First-principles data

* Si, substitutional Zn complexed with substitutional Zn, spin state with total moment 2 μB for defect charge 0 and 1 μB for defect charge -1: r2SCAN meta-GGA (remark: the spin is unsure; a lower electronic state was found; such values missed their lab check) emission FWHM at 0 K for electron capture in charge state 0 0.06 eV, spectral width of the emission at T = 0 K (h⁺ capture, initial q = -1) 0.06 eV